1. monoclinic iron zirconium bromide (FeZrBr$_6$) [C2/m], S$_\text{Br}$ defect (site 2 of 2), sublattice concentration 1/24: HSE calculated gap between filled and empty levels 1.281 eV, net spin moment of the cell 1 μB